{"formula": "BeAu2I3Br", "sg": "Cm", "xc": "mTASK", "directionally averaged hole effective mass (harmonic mean) [m₀]": 0.397}
{"formula": "Al4 Ga1 P1 Sb4", "sg": "R3m, no. 160", "xc": "WC", "remark": "doubtful: the gap is so narrow that the bands may be inverted", "directionally averaged hole effective mass (harmonic mean) [m₀]": 0.139}
{"formula": "AcAgOSe", "sg": "P4/nmm", "xc": "HLE17", "directionally averaged hole effective mass (harmonic mean) [m₀]": 0.606}
{"formula": "Ag3 K3 P2", "sg": "R3̄m, no. 166", "xc": "DFT-r2SCAN", "directionally averaged hole effective mass (harmonic mean) [m₀]": 0.603}
{"formula": "Br8 Pb1 Sn1 Sr2", "sg": "C2/m, no. 12", "xc": "DFT (LDA)", "directionally averaged hole effective mass (harmonic mean) [m₀]": 0.751, "G_VRH [GPa]": 10.31, "VRH-averaged elastic modulus E [GPa]": 27.68, "highest Γ-point phonon frequency of the simulation cell [cm⁻¹]": 175.2, "SrSnBr₄–SrPbBr₄ mixing energy (P2/m endmembers as reference) [meV per atom]": 0.055, "ν_VRH": 0.342}
{"formula": "Mg1 Pb2 S1 Se2", "sg": "Imm2, no. 44", "xc": "DFT (LDA)", "directionally averaged hole effective mass (harmonic mean) [m₀]": 0.186}
{"formula": "Au1 H5 Na2", "sg": "I4mm, no. 107", "xc": "MGGAC", "directionally averaged hole effective mass (harmonic mean) [m₀]": 0.724}
{"formula": "InGaAl3P5", "sg": "R3m", "xc": "r2SCAN+D3(BJ)", "directionally averaged hole effective mass (harmonic mean) [m₀]": 0.360}
{"formula": "Cs1 Ga1 Se2", "sg": "C2/c, no. 15", "xc": "r2SCAN+D3(BJ)", "directionally averaged hole effective mass (harmonic mean) [m₀]": 1.542}
{"formula": "Ra3 Se4 Sr1", "sg": "Cmmm, no. 65", "xc": "DFT-PBEsol", "remark": "doubtful", "directionally averaged hole effective mass (harmonic mean) [m₀]": 0.566}
{"formula": "Hg1 Mg1 O3 Zn1", "sg": "P2/m, no. 10", "xc": "r2SCAN+D3(BJ)-ATM", "remark": "doubtful", "directionally averaged hole effective mass (harmonic mean) [m₀]": 1.144}
{"formula": "As3 Cs4 Mg2 P1 Zn2", "sg": "Fmm2, no. 42", "xc": "OFR2", "remark": "doubtful", "directionally averaged hole effective mass (harmonic mean) [m₀]": 0.590}